{"formula": "FePtCo14", "sg": "#38", "xc": "DFT (PBEsol)", "calculated band gap E_g [eV]": 0.00}
{"formula": "Co3Ni", "sg": "#187", "case": "under 8 GPa pressure", "xc": "optB86b-vdW+SOC", "calculated band gap E_g [eV]": 0.00}
{"formula": "CCl3F3Si", "sg": "C2/m", "case": "at 1 GPa", "xc": "HSE06+D3", "calculated band gap E_g [eV]": 7.84}
{"formula": "NaAgIn2Se4", "sg": "Aem2", "xc": "MS0", "calculated band gap E_g [eV]": 0.57}
{"formula": "CuSnSb", "sg": "F-43m", "xc": "DFT (PBEsol)", "calculated band gap E_g [eV]": 0.00}
{"formula": "tetragonal Nb5Ge3", "case": "under 15 GPa pressure", "experimental value": "Nb5Ge3 (I4/mcm) at ambient pressure: band gap = 0 eV (a metal, no gap)", "xc": "BEEF-vdW", "calculated band gap E_g [eV]": 0.00}
{"formula": "HgPbZn2S3Se", "sg": "#8", "xc": "DFT (r2SCAN)", "calculated band gap E_g [eV]": 1.44}
{"formula": "Ta2Ti2WRu3", "sg": "#99", "xc": "DFT (r2SCAN)", "calculated band gap E_g [eV]": 0.00}
{"formula": "C4H9PO4Se", "sg": "#7", "xc": "GW (G0W0@HSE06)", "calculated band gap E_g [eV]": 6.91}
{"formula": "FeCoSi", "sg": "Pnma", "case": "at 10 GPa", "xc": "hybrid DFT (HSE06)", "calculated band gap E_g [eV]": 0.00}
{"formula": "Mo2S3Te", "case": "two-dimensional (2D) nanosheet", "xc": "hybrid DFT (HSE06)", "calculated band gap E_g [eV]": 2.02}
{"formula": "Ga4AlAs2Sb3", "sg": "#44", "case": "(100) plane strained biaxially by +2%", "xc": "hybrid DFT (HSE06)", "calculated band gap E_g [eV]": 0.54}
{"formula": "C7H3ClN2O2", "sg": "#2", "xc": "optB88-vdW", "calculated band gap E_g [eV]": 2.67}
{"formula": "Ba3MgFe2O9", "sg": "P-3m1", "xc": "PBEsol+DMFT", "calculated band gap E_g [eV]": 1.40}
{"formula": "B20 nickel monosilicide", "sg": "#198", "experimental value": "NiSi (Pnma): band gap = 0 eV (metallic, no gap)", "xc": "hybrid DFT (HSE06)", "calculated band gap E_g [eV]": 0.00}
{"formula": "In2Ga3As3Sb2", "sg": "#160", "case": "fixed In2Ga3P3Sb2 cell", "xc": "WC", "calculated band gap E_g [eV]": 0.00}